amorphous Al2O3 film with Mo(110) top and bottom electrodes and 6.2 × 10¹⁴ cm⁻² of extra oxygen, Y on Al's site (2.4 Å into the amorphous Al2O3 from the electrode's outer plane; nearest its centre are Y at 0.0 Å, O at 2.1 Å and O at 2.1 Å) in a stack
functional: PBEsol on r²SCAN geometries
remark: atoms' shifts narrowly missed their lab check; one small model of the interface; the stack has a lower, rebuilt form
initial-state Al 2p binding-energy shift caused by the defect (one atom 3.3 Å from the defect's centre): 0.02 eV
initial-state Al 2p binding-energy shift caused by the defect (one atom 3.4 Å from the defect's centre): 0.05 eV
initial-state Mo 3d binding-energy shift caused by the defect (one atom 3.5 Å from the defect's centre): -0.10 eV
initial-state O 1s binding-energy shift caused by the defect (one atom 3.7 Å from the defect's centre): -0.40 eV

amorphous Al2O3 on bixbyite In2O3(001), W on In's site with added H (charge +4; at the interface; nearest its centre are O at 0.9 Å, H at 1.5 Å and W at 1.5 Å) in a stack
functional: PBEsol on HSE06 geometries
remark: atoms' shifts narrowly missed their lab check; one small model of the interface; includes a wider rearrangement of the stack
initial-state Al 2p binding-energy shift caused by the defect (one atom 3.7 Å from the defect's centre): 1.06 eV
initial-state O 1s binding-energy shift caused by the defect (one atom 3.8 Å from the defect's centre, the 3rd highest in value of 3 sorts there): 0.72 eV
initial-state O 1s binding-energy shift caused by the defect (one atom 3.8 Å from the defect's centre, the 2nd highest in value of 3 sorts there): 1.06 eV
initial-state O 1s binding-energy shift caused by the defect (one atom 3.8 Å from the defect's centre, the highest in value of 3 sorts there): 1.31 eV
initial-state Al 2p binding-energy shift caused by the defect (one atom 4.4 Å from the defect's centre): 0.69 eV

all-amorphous Al2O3-on-InGaZnO4 stack, O vacancy with added 2 F (charge 0; 2.4 Å into the amorphous Al2O3 from the interface; nearest its centre are F at 1.8 Å, O at 1.8 Å and Al at 1.8 Å) in a stack
functional: PBEsol on HSE06 geometries
remark: atoms' shifts narrowly missed their lab check; one small model of the interface
initial-state Al 2p binding-energy shift caused by the defect (one atom 5.9 Å from the defect's centre): -0.04 eV

all-amorphous Al2O3-on-In3GaZn2O8 stack, O vacancy (charge 0; 1.2 Å into the amorphous Al2O3 from the interface; nearest its centre are Al at 1.6 Å, Al at 1.7 Å and Al at 1.7 Å) in a stack
functional: PBEsol on HSE06 geometries
remark: atoms' shifts narrowly missed their lab check; one small model of the interface
initial-state Al 2p binding-energy shift caused by the defect (one atom 1.6 Å from the defect's centre): 0.09 eV
initial-state Al 2p binding-energy shift caused by the defect (one atom 1.7 Å from the defect's centre, the lower in value of 2 sorts there): 0.31 eV
initial-state Al 2p binding-energy shift caused by the defect (one atom 1.7 Å from the defect's centre, the higher in value of 2 sorts there): 0.47 eV
initial-state O 1s binding-energy shift caused by the defect (one atom 2.3 Å from the defect's centre): 0.80 eV
initial-state O 1s binding-energy shift caused by the defect (one atom 2.7 Å from the defect's centre, the lower in value of 2 sorts there): 0.04 eV
initial-state O 1s binding-energy shift caused by the defect (one atom 2.7 Å from the defect's centre, the higher in value of 2 sorts there): 0.10 eV